Relaxed structures from a DFT study of SiH2(NEt2)2 adsorbed on fluorinated β-Ga2O3(010), with 2.9 terminal F and 8.7 bridging F per nm²

They can include metastable forms and reference structures, such as a clean host or a free molecule. Learned potentials proposed many of the starting structures, and made any amorphous part.

A slab (C8F48Ga72H22N2O84Si), relaxed in r2SCAN+rVV10 with the first 72 atoms held:
237
Lattice="14.7104 0 0 -4.4115 14.0154 0 0 0 34" pbc="T T F"
F 13.488 1.44 5
F 4.675 3.244 5.003
F 2.211 6.112 5
F 8.108 7.915 5.003
F 5.643 10.784 5
F -3.169 12.587 5.003
F 7.36 0.002 5.186
F 10.793 4.674 5.186
F -0.485 9.345 5.186
F 9.076 2.338 5.371
F -2.201 7.009 5.371
F 1.232 11.681 5.371
Ga 7.438 1.64 6.223
Ga 10.717 3.036 6.223
Ga 10.871 6.312 6.223
Ga -0.56 7.708 6.223
Ga -0.407 10.984 6.223
Ga 2.873 12.38 6.223
O 5.654 1.234 6.608
F 10.861 1.157 6.645
F 0.913 1.261 6.573
Ga 13.829 2.127 6.566
Ga 4.328 2.552 6.566
F 2.534 3.415 6.571
O 12.501 3.443 6.608
F 7.294 3.521 6.646
F -0.417 5.828 6.645
F 4.346 5.933 6.573
O 9.086 5.906 6.608
Ga 2.551 6.799 6.566
Ga 7.761 7.224 6.566
O 1.223 8.115 6.608
F 5.967 8.087 6.571
F 10.727 8.192 6.646
F 3.016 10.5 6.645
O -2.191 10.578 6.608
F 7.779 10.605 6.573
Ga 5.984 11.471 6.566
Ga -3.517 11.896 6.566
O 4.656 12.787 6.608
F 9.4 12.759 6.571
F -0.55 12.864 6.646
O 8.216 1.153 7.832
O 9.938 3.523 7.832
O 11.649 5.825 7.832
O -1.339 8.194 7.832
O 0.372 10.496 7.832
O 2.094 12.866 7.832
Ga 9.756 0.036 7.893
O 3.457 1.29 7.922
O -0.012 3.388 7.92
Ga 8.399 4.641 7.893
Ga 13.189 4.707 7.893
O 6.89 5.962 7.922
O 3.421 8.059 7.92
Ga -2.879 9.313 7.893
Ga 1.912 9.379 7.893
O 10.323 10.633 7.922
O 6.854 12.731 7.92
Ga 0.554 13.985 7.893
Ga 1.768 0.598 8.054
O 13.315 1.168 8.084
O 4.841 3.509 8.086
Ga 1.677 4.079 8.053
Ga 5.201 5.27 8.054
O 2.037 5.84 8.084
O 8.274 8.181 8.086
Ga 5.11 8.751 8.053
Ga 8.634 9.941 8.054
O 5.47 10.512 8.084
O -3.004 12.853 8.086
Ga 8.543 13.423 8.053
Ga 7.34 1.837 9.302
Ga 10.804 2.848 9.317
Ga 10.803 6.502 9.326
Ga -0.492 7.512 9.323
Ga -0.48 11.173 9.332
Ga 2.948 12.185 9.305
O 10.569 1.03 9.364
O 7.601 3.65 9.375
O -0.723 5.697 9.379
O 11.04 8.317 9.382
O 2.698 10.373 9.373
O -0.245 12.99 9.391
O 5.612 1.149 9.474
O 12.544 3.515 9.473
O 9.063 5.827 9.469
O 1.245 8.196 9.469
O -2.221 10.502 9.472
O 4.683 12.867 9.455
O 0.984 1.185 9.626
Ga -0.662 2.179 9.568
Ga 4.136 2.483 9.569
O 2.497 3.476 9.581
O 4.393 5.867 9.588
Ga 2.744 6.854 9.559
Ga 7.569 7.163 9.559
O 5.921 8.15 9.586
O 7.814 10.538 9.585
Ga 6.175 11.532 9.553
Ga -3.704 11.847 9.562
O 9.346 12.811 9.58
O 8.133 1.156 10.826
O 2.178 12.876 10.837
Ga 9.766 0.15 10.868
O 10.043 3.536 10.86
Ga 8.403 4.533 10.883
Ga -1.493 4.803 10.903
O 11.573 5.821 10.865
O -1.247 8.214 10.86
Ga -2.888 9.208 10.899
Ga 1.897 9.486 10.882
O 0.27 10.521 10.896
Ga 0.522 13.857 10.931
O 3.455 1.185 11.035
O 0.009 3.47 10.997
O 6.9 5.862 10.982
O 3.409 8.149 10.972
O 10.32 10.531 10.978
O 6.84 12.827 10.977
O 13.304 1.294 11.089
O 4.924 3.358 11.084
Ga 1.736 4.155 11.123
Ga 5.162 5.172 11.124
O 1.962 5.972 11.075
O 8.351 8.046 11.079
Ga 5.141 8.833 11.119
Ga 8.581 9.863 11.126
O 5.365 10.652 11.06
O -2.956 12.725 11.088
Ga 8.578 13.509 11.111
Ga 1.7 0.525 11.235
O 10.456 1.173 12.336
Ga 7.346 1.785 12.345
O 2.655 10.47 12.339
Ga 3.018 12.224 12.316
Ga 10.875 2.921 12.386
O 7.711 3.535 12.379
O -0.792 5.846 12.37
Ga 10.773 6.429 12.398
Ga -0.446 7.608 12.395
O 11.133 8.19 12.398
Ga -0.535 11.167 12.435
O 5.686 1.072 12.521
O 12.547 3.636 12.512
O 9.079 5.75 12.532
Ga 2.763 6.977 12.543
Ga 7.543 7.051 12.546
O 1.247 8.288 12.522
O -2.21 10.418 12.539
Ga 6.16 11.64 12.54
Ga 10.925 11.721 12.547
O -0.088 12.905 12.487
O 4.667 12.977 12.482
Ga -0.626 2.26 12.616
Ga 4.116 2.347 12.586
O 2.601 3.497 12.614
O 4.309 5.875 12.602
O 5.999 8.164 12.609
O 7.687 10.509 12.607
O 9.357 12.8 12.612
O 0.925 1.147 12.813
F 12.825 1.212 13.689
F -2.727 12.802 13.741
F 8.164 1.083 13.847
F 5.252 3.517 13.773
O 6.873 5.792 13.839
F 1.665 5.868 13.819
F 8.643 8.152 13.832
O 10.254 10.438 13.816
F 5.052 10.532 13.796
F 2.169 12.749 13.845
Ga 9.938 0.235 13.859
O 3.529 1.096 13.943
O 0.017 3.575 13.854
F 10.012 3.599 13.857
Ga 8.244 4.516 13.877
Ga -1.312 4.878 13.879
F 11.606 5.769 13.892
O 3.435 8.231 13.854
F -1.284 8.254 13.885
Ga 11.655 9.195 13.887
Ga 2.11 9.546 13.863
F 0.327 10.407 13.883
O 6.779 12.88 13.877
Ga 0.604 13.931 14.007
Ga 1.81 4.004 14.203
Ga 5.088 5.399 14.21
Ga 5.218 8.646 14.216
Ga 8.475 10.024 14.209
Ga 8.537 13.303 14.201
Ga 1.761 0.598 14.486
F 3.506 4.736 15.076
F 6.819 9.314 15.08
F 9.9 13.975 15.164
F 10.396 1.046 15.348
F 1.844 2.506 15.287
F 5.168 7.026 15.269
F 8.465 11.582 15.265
F -0.469 12.781 15.313
H 3.848 12.985 15.292
F 8.019 3.949 15.518
F -1.008 5.543 15.468
F 2.423 10.227 15.453
H 7.037 1.859 15.63
F 11.499 8.755 15.573
H -2.28 11.789 15.743
H 5.362 2.359 15.784
N 5.632 0.301 15.906
H 10.806 12.319 16.107
C 6.117 1.681 16.182
H 1.721 12.29 16.253
C 3.594 13.336 16.295
C -2.875 12.355 16.448
N -2.419 13.804 16.377
H 8.429 0.31 16.455
C 2.098 13.269 16.546
Si 3.859 0.008 16.581
H 3.658 1.464 16.766
H 1.044 1.594 16.989
H 4.081 12.649 16.99
H 0.222 0.125 17.449
C 1.202 0.597 17.39
H 1.945 13.357 17.624
C 6.353 1.993 17.652
H 6.62 3.046 17.737
H -3.057 10.634 17.652
C -2.789 11.681 17.808
H -0.266 13.291 17.823
H 7.178 1.417 18.072
H -1.786 11.702 18.235
H 5.463 1.815 18.258
H -3.49 12.098 18.53
C 1.799 0.735 18.787
H 2.685 1.369 18.796
H -2.359 13.798 19.246
H 1.05 1.218 19.416

A slab (C8F48Ga72H22N2O84Si), relaxed in r2SCAN+rVV10 with the first 72 atoms held:
237
Lattice="14.7104 0 0 -4.4115 14.0154 0 0 0 34" pbc="T T F"
F 13.488 1.44 5
F 4.675 3.244 5.003
F 2.211 6.112 5
F 8.108 7.915 5.003
F 5.643 10.784 5
F -3.169 12.587 5.003
F 7.36 0.002 5.186
F 10.793 4.674 5.186
F -0.485 9.345 5.186
F 9.076 2.338 5.371
F -2.201 7.009 5.371
F 1.232 11.681 5.371
Ga 7.438 1.64 6.223
Ga 10.717 3.036 6.223
Ga 10.871 6.312 6.223
Ga -0.56 7.708 6.223
Ga -0.407 10.984 6.223
Ga 2.873 12.38 6.223
O 5.654 1.234 6.608
F 10.861 1.157 6.645
F 0.913 1.261 6.573
Ga 13.829 2.127 6.566
Ga 4.328 2.552 6.566
F 2.534 3.415 6.571
O 12.501 3.443 6.608
F 7.294 3.521 6.646
F -0.417 5.828 6.645
F 4.346 5.933 6.573
O 9.086 5.906 6.608
Ga 2.551 6.799 6.566
Ga 7.761 7.224 6.566
O 1.223 8.115 6.608
F 5.967 8.087 6.571
F 10.727 8.192 6.646
F 3.016 10.5 6.645
O -2.191 10.578 6.608
F 7.779 10.605 6.573
Ga 5.984 11.471 6.566
Ga -3.517 11.896 6.566
O 4.656 12.787 6.608
F 9.4 12.759 6.571
F -0.55 12.864 6.646
O 8.216 1.153 7.832
O 9.938 3.523 7.832
O 11.649 5.825 7.832
O -1.339 8.194 7.832
O 0.372 10.496 7.832
O 2.094 12.866 7.832
Ga 9.756 0.036 7.893
O 3.457 1.29 7.922
O -0.012 3.388 7.92
Ga 8.399 4.641 7.893
Ga 13.189 4.707 7.893
O 6.89 5.962 7.922
O 3.421 8.059 7.92
Ga -2.879 9.313 7.893
Ga 1.912 9.379 7.893
O 10.323 10.633 7.922
O 6.854 12.731 7.92
Ga 0.554 13.985 7.893
Ga 1.768 0.598 8.054
O 13.315 1.168 8.084
O 4.841 3.509 8.086
Ga 1.677 4.079 8.053
Ga 5.201 5.27 8.054
O 2.037 5.84 8.084
O 8.274 8.181 8.086
Ga 5.11 8.751 8.053
Ga 8.634 9.941 8.054
O 5.47 10.512 8.084
O -3.004 12.853 8.086
Ga 8.543 13.423 8.053
Ga 7.364 1.83 9.331
Ga 10.79 2.852 9.32
Ga 10.784 6.504 9.312
Ga -0.477 7.516 9.316
Ga -0.477 11.172 9.325
Ga 2.946 12.182 9.319
O 10.541 1.038 9.378
O 7.61 3.645 9.391
O -0.712 5.699 9.373
O 11.039 8.317 9.385
O 2.713 10.367 9.375
O -0.238 12.987 9.372
O 5.624 1.156 9.466
O 12.528 3.526 9.465
O 9.054 5.821 9.471
O 1.262 8.183 9.469
O -2.215 10.492 9.471
O 4.679 12.877 9.468
O 0.951 1.195 9.586
Ga 14.018 2.186 9.557
Ga 4.138 2.501 9.562
O 2.481 3.472 9.585
O 4.405 5.859 9.614
Ga 2.757 6.846 9.571
Ga 7.566 7.152 9.554
O 5.928 8.151 9.582
O 7.819 10.548 9.583
Ga 6.171 11.535 9.557
Ga -3.708 11.829 9.554
O 9.35 12.816 9.585
O 11.575 5.834 10.847
Ga 9.744 0.162 10.889
O 8.111 1.179 10.898
O 10.033 3.543 10.862
Ga 8.377 4.522 10.928
Ga -1.506 4.818 10.883
O -1.24 8.189 10.863
Ga -2.878 9.194 10.902
Ga 1.938 9.473 10.896
O 0.294 10.474 10.857
O 2.19 12.881 10.857
Ga 0.55 13.879 10.885
O 3.454 1.187 10.977
O -0.027 3.477 10.982
O 6.889 5.86 10.994
O 3.431 8.141 10.991
O 10.331 10.525 10.978
O 6.833 12.837 10.981
Ga 1.718 0.509 11.125
O 13.223 1.304 11.069
O 4.91 3.373 11.079
Ga 1.714 4.151 11.129
O 2.001 5.959 11.095
O 8.363 8.042 11.06
Ga 5.153 8.839 11.116
Ga 8.588 9.858 11.117
O 5.381 10.656 11.069
O -2.941 12.711 11.071
Ga 8.573 13.505 11.117
Ga 5.141 5.189 11.197
O -0.168 12.851 12.338
O 10.476 1.159 12.367
Ga 7.291 1.816 12.435
Ga 10.829 2.919 12.383
O -0.81 5.814 12.377
Ga 10.778 6.463 12.367
Ga -0.401 7.567 12.377
O 11.171 8.209 12.44
O 2.636 10.515 12.365
Ga -0.495 11.091 12.394
Ga 2.978 12.279 12.397
O 5.627 1.048 12.526
O 7.76 3.552 12.476
O 12.513 3.607 12.525
O 9.11 5.751 12.519
Ga 7.549 7.051 12.53
O 1.273 8.281 12.51
O -2.19 10.418 12.518
Ga 6.182 11.653 12.544
Ga 10.961 11.715 12.538
O 4.671 12.959 12.533
O 0.841 1.15 12.617
Ga -0.682 2.284 12.552
Ga 4.082 2.354 12.551
O 2.524 3.44 12.613
Ga 2.781 6.935 12.609
O 6.017 8.184 12.604
O 7.724 10.551 12.592
O 9.418 12.824 12.607
O 4.333 5.826 12.751
F 5.117 3.441 13.742
F 12.911 1.18 13.809
F 1.616 5.846 13.778
O 6.917 5.811 13.822
F 8.642 8.19 13.754
O 10.285 10.434 13.813
F 5.094 10.535 13.819
F -2.663 12.803 13.799
Ga 9.947 0.198 13.87
F 8.153 1.032 13.873
O 3.409 1.081 13.851
O -0.015 3.54 13.854
F 9.993 3.509 13.917
Ga -1.346 4.843 13.878
F 11.574 5.724 13.851
F -1.251 8.176 13.867
O 3.445 8.236 13.86
Ga 11.751 9.252 13.905
Ga 2.126 9.549 13.879
F 0.326 10.374 13.868
F 2.105 12.914 13.888
O 6.862 12.907 13.863
Ga 0.318 13.79 13.88
Ga 8.339 4.607 13.999
Ga 1.622 0.646 14.222
Ga 1.756 3.909 14.24
Ga 5.238 8.667 14.21
Ga 8.506 10.071 14.195
Ga 8.654 13.311 14.219
Ga 5.179 5.316 14.367
H 10.219 7.106 15.123
F 6.931 9.405 15.082
F 10.255 13.961 15.087
F 7.239 3.224 15.152
F 3.19 4.498 15.196
F 1.606 2.2 15.282
F 5.273 7.167 15.307
F 8.594 11.686 15.265
F -0.211 12.873 15.283
F 2.472 10.285 15.43
F 10.216 0.896 15.466
H 5.891 1.25 15.537
F -1.249 5.34 15.552
F -2.792 9.157 15.636
H 5.621 4.706 15.83
H 7.826 6.898 15.919
N 8.639 4.972 16.003
H 10.718 4.575 16.058
C 9.949 7.134 16.176
H 1.966 13.695 16.247
H 9.699 3.166 16.288
C 8.653 6.405 16.432
C 6.114 0.713 16.471
H 8.148 1.396 16.531
H 9.837 8.179 16.467
Si 7.06 4.144 16.608
C 9.823 4.214 16.565
H 10.797 6.742 16.735
H 5.202 0.705 17.066
C 7.269 1.406 17.177
H 8.42 6.437 17.499
N 6.979 2.782 17.606
H 6.665 5.203 17.576
H 7.538 0.835 18.07
C 9.998 4.339 18.069
H 10.822 3.689 18.367
H 10.253 5.351 18.38
H 9.111 4.019 18.617
H 4.499 2.629 18.809
C 6.632 2.916 19.022
H 5.369 1.161 19.275
H 6.575 3.98 19.261
C 5.324 2.243 19.409
H 7.452 2.501 19.624
H 5.106 2.436 20.461

A slab (C8F48Ga72H22N2O84Si), relaxed in r2SCAN+rVV10 with the first 72 atoms held:
237
Lattice="14.7104 0 0 -4.4115 14.0154 0 0 0 34" pbc="T T F"
F 13.488 1.44 5
F 4.675 3.244 5.003
F 2.211 6.112 5
F 8.108 7.915 5.003
F 5.643 10.784 5
F -3.169 12.587 5.003
F 7.36 0.002 5.186
F 10.793 4.674 5.186
F -0.485 9.345 5.186
F 9.076 2.338 5.371
F -2.201 7.009 5.371
F 1.232 11.681 5.371
Ga 7.438 1.64 6.223
Ga 10.717 3.036 6.223
Ga 10.871 6.312 6.223
Ga -0.56 7.708 6.223
Ga -0.407 10.984 6.223
Ga 2.873 12.38 6.223
O 5.654 1.234 6.608
F 10.861 1.157 6.645
F 0.913 1.261 6.573
Ga 13.829 2.127 6.566
Ga 4.328 2.552 6.566
F 2.534 3.415 6.571
O 12.501 3.443 6.608
F 7.294 3.521 6.646
F -0.417 5.828 6.645
F 4.346 5.933 6.573
O 9.086 5.906 6.608
Ga 2.551 6.799 6.566
Ga 7.761 7.224 6.566
O 1.223 8.115 6.608
F 5.967 8.087 6.571
F 10.727 8.192 6.646
F 3.016 10.5 6.645
O -2.191 10.578 6.608
F 7.779 10.605 6.573
Ga 5.984 11.471 6.566
Ga -3.517 11.896 6.566
O 4.656 12.787 6.608
F 9.4 12.759 6.571
F -0.55 12.864 6.646
O 8.216 1.153 7.832
O 9.938 3.523 7.832
O 11.649 5.825 7.832
O -1.339 8.194 7.832
O 0.372 10.496 7.832
O 2.094 12.866 7.832
Ga 9.756 0.036 7.893
O 3.457 1.29 7.922
O -0.012 3.388 7.92
Ga 8.399 4.641 7.893
Ga 13.189 4.707 7.893
O 6.89 5.962 7.922
O 3.421 8.059 7.92
Ga -2.879 9.313 7.893
Ga 1.912 9.379 7.893
O 10.323 10.633 7.922
O 6.854 12.731 7.92
Ga 0.554 13.985 7.893
Ga 1.768 0.598 8.054
O 13.315 1.168 8.084
O 4.841 3.509 8.086
Ga 1.677 4.079 8.053
Ga 5.201 5.27 8.054
O 2.037 5.84 8.084
O 8.274 8.181 8.086
Ga 5.11 8.751 8.053
Ga 8.634 9.941 8.054
O 5.47 10.512 8.084
O -3.004 12.853 8.086
Ga 8.543 13.423 8.053
Ga 7.36 1.827 9.323
Ga 10.798 2.85 9.32
Ga 10.792 6.502 9.313
Ga -0.486 7.518 9.325
Ga -0.48 11.173 9.323
Ga 2.949 12.192 9.323
O 10.554 1.034 9.373
O 7.599 3.642 9.374
O -0.726 5.704 9.383
O 11.036 8.318 9.371
O 2.707 10.377 9.379
O -0.24 12.988 9.377
O 5.623 1.153 9.471
O 12.534 3.526 9.472
O 9.055 5.824 9.463
O 1.253 8.193 9.472
O -2.217 10.494 9.47
O 4.687 12.868 9.469
O 0.957 1.196 9.587
Ga -0.688 2.191 9.561
Ga 4.127 2.494 9.565
O 2.482 3.486 9.604
O 4.385 5.874 9.584
Ga 2.733 6.85 9.566
Ga 7.565 7.16 9.556
O 5.921 8.154 9.587
O 7.821 10.544 9.587
Ga 6.174 11.53 9.56
Ga -3.71 11.834 9.56
O 9.354 12.822 9.587
Ga 9.773 0.157 10.889
O 8.126 1.14 10.864
O 10.026 3.533 10.857
Ga 8.379 4.524 10.889
Ga -1.504 4.828 10.91
O 11.559 5.822 10.851
O -1.247 8.193 10.875
Ga -2.889 9.199 10.886
Ga 1.926 9.493 10.896
O 0.281 10.481 10.864
O 2.185 12.872 10.866
Ga 0.54 13.873 10.896
O 3.46 1.194 10.988
O -0.011 3.486 10.982
O 6.884 5.863 10.971
O 3.414 8.16 10.987
O 10.326 10.539 10.98
O 6.85 12.833 10.985
Ga 1.73 0.506 11.122
O 13.242 1.307 11.079
O 4.902 3.373 11.083
Ga 5.15 5.186 11.122
O 1.964 5.97 11.092
O 8.352 8.043 11.072
Ga 5.151 8.837 11.125
Ga 8.59 9.858 11.126
O 5.389 10.654 11.081
O -2.923 12.707 11.078
Ga 8.59 13.508 11.128
Ga 1.731 4.149 11.178
O 10.475 1.173 12.368
Ga 7.316 1.742 12.4
Ga 10.836 2.935 12.39
O 7.687 3.498 12.372
O -0.834 5.82 12.425
Ga 10.712 6.447 12.353
Ga -0.44 7.571 12.406
O 11.092 8.205 12.352
O 2.622 10.511 12.389
Ga -0.53 11.086 12.396
Ga 2.996 12.27 12.399
O -0.163 12.844 12.37
O 5.632 1.044 12.528
O 12.519 3.623 12.53
O 9.037 5.719 12.487
Ga 7.545 7.043 12.545
O 1.243 8.287 12.54
O -2.217 10.395 12.536
O 4.682 12.967 12.537
O 0.87 1.165 12.611
Ga -0.655 2.305 12.552
Ga 4.114 2.385 12.58
O 4.325 5.877 12.615
Ga 2.771 6.97 12.565
O 6.022 8.177 12.613
O 7.733 10.535 12.616
Ga 6.195 11.654 12.556
Ga 10.982 11.711 12.557
O 9.443 12.827 12.618
O 2.584 3.513 12.697
O 3.441 1.099 13.844
F 12.935 1.186 13.809
F 5.267 3.477 13.784
O 0.039 3.556 13.806
O 6.882 5.781 13.84
F 1.69 5.885 13.823
O 3.458 8.245 13.845
F 8.658 8.162 13.802
F 5.087 10.537 13.824
F -2.622 12.825 13.82
O 6.88 12.915 13.848
Ga 9.966 0.216 13.885
F 8.173 1.082 13.887
F 9.988 3.589 13.88
Ga 8.211 4.47 13.877
Ga -1.377 4.812 13.933
F 11.461 5.84 13.863
F -1.292 8.249 13.888
Ga 11.626 9.133 13.879
Ga 2.098 9.53 13.89
F 0.312 10.425 13.883
O 10.296 10.448 13.852
F 2.149 12.929 13.888
Ga 0.356 13.806 13.884
Ga 1.652 0.688 14.216
Ga 5.11 5.375 14.217
Ga 5.244 8.658 14.219
Ga 8.511 10.047 14.221
Ga 8.667 13.32 14.224
Ga 1.779 3.999 14.335
F 3.568 4.722 15.096
F 6.891 9.37 15.085
F 10.287 13.997 15.087
F 1.705 2.255 15.285
F 5.228 7.053 15.255
F 8.587 11.683 15.269
H -1.529 5.155 15.402
F 10.303 0.891 15.462
F 7.916 3.846 15.482
F 11.37 8.506 15.493
F 2.323 10.097 15.528
F 0.042 13.138 15.468
F 1.214 4.661 16.155
H -0.63 3.094 16.296
H -0.011 6.811 16.292
H 3.102 7.312 16.515
H 11.731 6.345 17.135
H 12.601 3.039 17.225
Si 0.344 5.686 17.179
C 13.676 3.234 17.3
H 11.127 4.69 17.29
C 3.235 7.67 17.537
H 3.643 8.682 17.489
N -0.844 4.621 17.73
H 1.199 8.314 17.727
C 11.538 5.537 17.844
H 14.098 1.211 17.934
H 3.966 7.024 18.027
C -0.383 2.233 18.243
H 0.703 2.351 18.235
C 1.9 7.67 18.264
N 1.315 6.33 18.388
H 10.772 5.874 18.545
C 12.807 5.154 18.596
H -1.511 6.033 19.118
H -0.736 2.365 19.268
H 1.635 4.465 19.272
H 2.002 8.095 19.266
H 12.585 4.412 19.371
C 1.823 5.518 19.496
H 2.912 5.632 19.551
H 0.118 5.657 20.817
C 1.188 5.868 20.834
H 1.323 6.923 21.077
H 1.64 5.28 21.635

The free adsorbate (C8H22N2Si), relaxed in r2SCAN+rVV10:
33
C8H22N2Si
Si 0.069 0.24 1.153
H -0.201 1.482 1.938
H 0.396 -0.859 2.106
C 2.451 2.359 -0.867
C 1.443 1.223 -1.007
N 1.432 0.294 0.116
C 2.673 -0.417 0.384
C 3.136 -1.295 -0.773
H 2.284 2.909 0.061
H 3.478 1.99 -0.861
H 2.356 3.055 -1.703
H 0.435 1.638 -1.099
H 1.63 0.683 -1.945
H 3.477 0.283 0.649
H 2.511 -1.04 1.266
H 3.391 -0.706 -1.655
H 2.356 -2.006 -1.054
H 4.026 -1.857 -0.485
C -3.358 0.274 1.763
C -2.585 0.793 0.554
N -1.37 0.051 0.241
C -1.467 -0.937 -0.822
C -2.349 -2.142 -0.508
H -3.652 -0.767 1.635
H -4.259 0.87 1.931
H -2.741 0.338 2.662
H -3.227 0.78 -0.334
H -2.326 1.842 0.733
H -1.839 -0.448 -1.735
H -0.453 -1.278 -1.05
H -2.011 -2.64 0.403
H -3.39 -1.848 -0.369
H -2.315 -2.862 -1.329
